tin(IV) oxide (SnO2), two-dimensional structure by PBE+D3(BJ) => electron affinity 5.68 eV
monoclinic WNbS2Se2 (space group Pm, monoclinic), 1/1 superlattice by GFN1-xTB (tight binding) => bulk modulus 65 GPa
calcite-type gallium orthoborate (space group R-3c, rhombohedral) by PBE => calculated band gap 4.17 eV
tetragonal Ga2In4Sb3As3 (space group P-4m2, tetragonal), 1/1 superlattice by PET-OMat-S (machine-learned potential) => bulk modulus 44 GPa
monoclinic CuLiClBr (space group Pm, monoclinic), 2/2 superlattice by PET-OMat-S (machine-learned potential) => formation energy -1.13 eV/atom
rhombohedral Sn3HfSe4S4 (space group R3m, rhombohedral), 1/1 superlattice by r2SCAN => volume 25.3 Å³/atom
Ta2SiS2, two-dimensional structure, two monolayers in the same orientation, sulfur above sulfur by LDA => work function 5.36 eV
Cd2PCl, two-dimensional structure, double layer, interlayer rotation 180°, Cd at the Cl top site by PBE+D3(BJ) => binding energy of the two layers 0.273 J/m²